* Ga2NiBa (Cmcm, No. 63), point defect Fe_Ni, 1 of 8 replaced: HSE06 (remark: doubtful) net spin moment of the cell 2.487 μB
* wolframite-type MgWO4 (P2/c), Lu substituting for W, 1 in 8: LDA net spin moment of the cell 3 μB, largest spin moment on one atom 0.541 μB
* Al2Ca2O5 (Ima2, No. 46), point defect Co_Al (4-fold site), 1 of 8 replaced: r2SCAN net spin moment of the cell 4 μB, largest spin moment on one atom 2.806 μB
* MoLaO4F (C2/m, No. 12), point defect N_O (site 1 of 3), 1 of 16 replaced: SCAN+rVV10 net spin moment of the cell 1 μB, largest spin moment on one atom 0.567 μB